According to RPBE ΔSCF on r²SCAN+rVV10 geometries, a Cl atom (in CH3Cl2Si; bonded to Si) of reacted SiMeCl3 (split into CH3Cl2Si (on Ir) and Cl (on Ir)) on clean Ir(111) (θ = 0.98 nm⁻²) (remark: its lab check passed, but had no case like this; other products may be lower) has a core-level Cl 2p3/2 binding energy (from the Fermi level, calibrated to one measured line) of 198.76 eV.
According to PBEsol ΔSCF on r²SCAN+rVV10 geometries, a Cl atom (in Cl2Ge; bonded to Ge, and to Si of the surface; one of 2 alike) of reacted GeCl4 (split into Cl2Ge (on Si) and 2 × Cl (on Si)) on clean Si(100)-p(2×2) with buckled dimers (θ = 0.85 nm⁻²) (remark: its lab check passed, but had no case like this; other products may be lower) has a core-level Cl 2p3/2 binding energy (from the vacuum level of the adsorbate-free surface, calibrated to one measured line) of 204.48 eV.
At the r²SCAN ΔSCF on r²SCAN+rVV10 geometries level, a Cl atom (in Cl2HHfO; bonded to Hf) of the adsorbed product of the step O-HfCl3* + H2O → O-HfCl2(OH)* + HCl (earlier: HfCl4 binds at O-H and loses Cl as HCl) on hydroxylated monoclinic HfO₂(1̄11) surface (2.3 terminal OH/nm², 2.3 bridging OH/nm²) (θ = 0.76 nm⁻²) (remark: its lab check passed, but had no case like this; the product may have lower forms) shows a core-level Cl 2p3/2 binding energy (from the vacuum level of the adsorbate-free surface, calibrated to one measured line) of 203.89 eV.
According to HSE06 ΔSCF on r²SCAN+rVV10 geometries, a Cl atom (bonded to 2 Al; one of 2 alike) of gaseous chlorodimethylaluminium dimer ([AlMe2Cl]2) (gas phase, single molecule) (remark: its lab check passed, but lacked some of these elements) has a core-level Cl 2p3/2 binding energy (from the vacuum level, calibrated to one measured line) of 206.06 eV and a core-level Cl 2p3/2 binding-energy shift (relative to Cl bonded to H in gaseous HCl) of -1.33 eV.
At the HSE06 ΔSCF on r²SCAN+rVV10 geometries level, a Cl atom (in Cl2HHfS; bonded to Hf; one of 2 alike) of the adsorbed product of the step O-HfCl3* + H2S → O-HfCl2(SH)* + HCl (earlier: HfCl4 binds at O-H and loses Cl as HCl) on (101) surface of α-cristobalite SiO₂ with a single-silanol density of 4.9 nm⁻² (θ = 0.61 nm⁻²) (remark: its lab check passed, but had no case like this; the product may have lower forms) shows a core-level Cl 2p3/2 binding energy (from the vacuum level of the adsorbate-free surface, calibrated to one measured line) of 204.65 eV.
According to PBEsol ΔSCF on r²SCAN+rVV10 geometries, a Cl atom (bonded to Zr, and to Ru of the surface; one of 4 alike) of intact adsorbed ZrCl4 on bare RuAl(110) (coverage 1.00 per nm²) (remark: its lab check passed, but had no case like this) has a core-level Cl 2p3/2 binding energy (from the Fermi level, calibrated to one measured line) of 198.60 eV.
According to PBEsol ΔSCF on r²SCAN+rVV10 geometries, a Cl atom (bonded to Hf; accepting an H bond from O; one of 4 alike) of intact adsorbed HfCl4 on hydroxylated α-Al2O3(0001), with 15.3 bridging OH per nm² (coverage 0.73 per nm²) (remark: its lab check passed, but had no case like this) has a core-level Cl 2p3/2 binding energy (from the vacuum level of the adsorbate-free surface, calibrated to one measured line) of 202.20 eV.
At the PBEsol ΔSCF on r²SCAN+rVV10 geometries level, a Cl atom (bonded to Si of the surface) of reacted ClF3 (split into Cl (on Si) and 3 × F (on Si)) on bare NiSi(010), in the setting Pnma, whose b is the shortest axis (coverage 0.89 per nm²) (remark: its lab check passed, but had no case like this; the thin slab distorts; the surface is metastable, as it has a lower form; other products may be lower) shows a core-level Cl 2p3/2 binding energy (from the Fermi level, calibrated to one measured line) of 198.42 eV.
According to PBEsol ΔSCF on r²SCAN+rVV10 geometries, a Cl atom (bonded to 3 Ru of the surface) of reacted SiMe2Cl2 (split into C2H6ClSi (on Ru) and Cl (on Ru)) on clean Ru(0001) (θ = 0.99 nm⁻²) (remark: its lab check passed, but had no case like this; other products may be lower) has a core-level Cl 2p3/2 binding energy (from the Fermi level, calibrated to one measured line) of 199.01 eV.
At the r²SCAN ΔSCF on r²SCAN+rVV10 geometries level, a Cl atom (bonded to Hf; accepting an H bond from O; Cl-Hf 2.54 Å; one of 3 alike) of intact adsorbed HfCl4 on amorphous InGaZnO4 with 6.9 OH per nm² (coverage 0.86 per nm²) (remark: its lab check passed, but had no case like this; one small patch, and a learned potential made the glass; the surface is metastable, as it has a lower form; a bond of the surface opens) shows a core-level Cl 2p3/2 binding energy (from the vacuum level of the adsorbate-free surface, calibrated to one measured line) of 202.77 eV.
According to PBEsol ΔSCF on r²SCAN+rVV10 geometries, a Cl atom (bonded to 3 Co of the surface) of reacted SiHCl3 (split into Cl2Si (on Co), H (on Co) and Cl (on Co)) on clean Co(0001) (θ = 1.19 nm⁻²) (remark: its lab check passed, but had no case like this; other products may be lower) has a core-level Cl 2p3/2 binding energy (from the Fermi level, calibrated to one measured line) of 198.67 eV.
According to r²SCAN ΔSCF on r²SCAN+rVV10 geometries, a Cl atom (bonded to Si, and to Al of the surface; one of 2 alike) of intact adsorbed SiH2Cl2 on clean AlN(101̄0) surface (θ = 1.08 nm⁻²) (remark: its lab check passed, but had no case like this; at best metastable, as a reacted form is lower) has a core-level Cl 2p3/2 binding energy (from the vacuum level of the adsorbate-free surface, calibrated to one measured line) of 206.50 eV.
According to RPBE ΔSCF on r²SCAN+rVV10 geometries, a Cl atom (in AlCl3; bonded to Al, and to Ti of the surface; one of 3 alike) of reacted AlCl3 (inserted into a surface bond) on bare TiSi₂ (001) substrate (C54 phase) (θ = 0.64 nm⁻²) (remark: its lab check passed, but had no case like this; the thin slab distorts; the surface is metastable, as it has a lower form; other products may be lower) has a core-level Cl 2p3/2 binding energy (from the Fermi level, calibrated to one measured line) of 199.31 eV.
According to PBEsol ΔSCF on r²SCAN+rVV10 geometries, a Cl atom (bonded to Si, and to Mo of the surface; one of 3 alike) of intact adsorbed SiHCl3 on bare Mo(110) (coverage 0.89 per nm²) (remark: its lab check passed, but had no case like this; at best metastable, as a reacted form is lower) has a core-level Cl 2p3/2 binding energy (from the Fermi level, calibrated to one measured line) of 200.78 eV.
At the PBEsol ΔSCF on r²SCAN+rVV10 geometries level, a Cl atom (bonded to Mo, and to 2 Cu of the surface) of intact adsorbed MoO2Cl2 on clean Cu(111) (θ = 1.14 nm⁻²) (remark: its lab check passed, but had no case like this; partly dissociated, with a bond stretched by over 18%; at best metastable, as a reacted form is lower) shows a core-level Cl 2p3/2 binding energy (from the Fermi level, calibrated to one measured line) of 198.26 eV.
At the RPBE ΔSCF on r²SCAN+rVV10 geometries level, a Cl atom (bonded to Hf, and to Rh of the surface; one of 3 alike) of intact adsorbed HfCl4 on clean Rh(111) (θ = 1.01 nm⁻²) (remark: its lab check passed, but had no case like this) shows a core-level Cl 2p3/2 binding energy (from the Fermi level, calibrated to one measured line) of 198.41 eV.